| Formula | Method | Remark | Result |
|---|---|---|---|
| GaAs with a GaP content of 40% and beryllium doping of 10^18.25 cm⁻³, for a growth temperature of 900 °C and an anion share of 0.4 | Our DFT code (r²SCAN) | an upper limit | log₁₀(compensating charge density/cm⁻³) 12 |
| germanium (dopant: gallium, concentration: 10^20.5 atoms/cm³, growth temperature: 900 °C) | Our DFT code (r²SCAN) | an upper limit | log₁₀(compensating charge density/cm⁻³) 12 |
| 610 °C-grown Ge with 10^20.05/cm³ Ga doping and 10^20/cm³ Sn co-doping | Our DFT code (r²SCAN) | an upper limit | log₁₀(compensating charge density/cm⁻³) 12 |
| Al-doped 4H-SiC (N_Al = 10^16.5 cm⁻³, T_growth = 1200 °C, anion share = 0.9) | Our DFT code (r²SCAN) | an upper limit | log₁₀(compensating charge density/cm⁻³) 12 |
| Cu2O doped to 10^15 cm⁻³ with sodium, grown at 520 °C in 10^0 bar of hydrogen with the anion chemical potential a fraction 1 of the way from the anion-poor to the anion-rich limit, and subsequently annealed at 500 °C | HSE06 defect energies in mass-action equilibrium | hydrogen from H2 or its compound with the anion, whichever gives it the lower chemical potential; an upper limit | log₁₀(compensating charge density/cm⁻³) 12 |
| diamond (C) containing 10^18.75 Be atoms/cm³, synthesized in 10^−3 bar of hydrogen at 900 °C and subsequently heat-treated at 575 °C | VASP (PBEsol with hybrid band edges) | hydrogen from H2 or its compound with the anion, whichever gives it the lower chemical potential; an upper limit | log₁₀(compensating charge density/cm⁻³) 12; log₁₀ of the solubility C_sol in cm⁻³ 10.00 |
| WS2 (dopant: As, doping density: 10^18/cm³, growth: 675 °C at anion share 0.1) | Our DFT code (r²SCAN) | an upper limit | log₁₀(compensating charge density/cm⁻³) 12 |
| WSe2, doped with 10^17.4 cm⁻³ Nb, grown at 650 °C with anion share 0.3 | HSE06 defect energies in mass action | an upper limit | log₁₀(compensating charge density/cm⁻³) 12 |
| CuGaSe2:Na (N_Na = 10^18.6 cm⁻³, T_growth = 915 °C, anion share = 1, Cu share = 1) | HSE (33% exact exchange) defect energies with mass action | - | log₁₀(compensating charge density/cm⁻³) 17.64; chemical potential excess over saturation 0.121 eV |
| AlSb (dopant: Zn, doping density: 10^18.7/cm³, growth: 520 °C at anion share 0.5) | Our DFT code (r²SCAN) | an upper limit | log₁₀(compensating charge density/cm⁻³) 12 |
| GaSb (dopant: Mg, doping density: 10^18.82/cm³, growth: 550 °C at anion share 0.6) | Our DFT code (r²SCAN) | an upper limit | log₁₀(compensating charge density/cm⁻³) 12 |
| SnS with a SnSe content of 10% and sodium doping of 10^18.5 cm⁻³, for a growth temperature of 300 °C and an anion share of 0.85 | VASP (PBEsol with hybrid band edges) | an upper limit | log₁₀(compensating charge density/cm⁻³) 12 |
| SnS, doped with 10^18.15 cm⁻³ Na, grown at 400 °C with anion share 1 and 10^−2.5 bar of hydrogen, annealed at 275 °C | VASP (PBEsol) | hydrogen from H2 or its compound with the anion, whichever gives it the lower chemical potential; an upper limit | log₁₀(compensating charge density/cm⁻³) 12 |
| WS2 with a WSe2 content of 50% and niobium doping of 10^20.66 cm⁻³, for a growth temperature of 650 °C and an anion share of 0.7 | VASP (PBEsol with hybrid band edges) | an upper limit | log₁₀(compensating charge density/cm⁻³) 12 |
| GaSb doped to 10^17.8 cm⁻³ with zinc, grown at 400 °C in 10^−1 bar of hydrogen with the anion chemical potential a fraction 0.6 of the way from the anion-poor to the anion-rich limit, and subsequently annealed at 400 °C | HSE (33% exact exchange) defect energies in mass action | an upper limit | log₁₀(compensating charge density/cm⁻³) 12 |
| BAs (dopant: Be, doping density: 10^18.55/cm³, growth: 900 °C at anion share 1) | VASP (PBEsol with hybrid band edges) | an upper limit | log₁₀(compensating charge density/cm⁻³) 12 |